Calculated properties

Compound	Space group	Theory	Crystallographic density Dx [g/cm^3]	Mean nearest-neighbour (NN) spacing [angstrom]	Lattice parameter a [angstrom]	Lattice parameter c [angstrom]	⟨d⟩ from the La site to its 12 NNs [angstrom]
LaRuRh2B	P4/mmm, no. 123	r2SCAN meta-GGA	9.835	2.302	4.245	4.277	3.009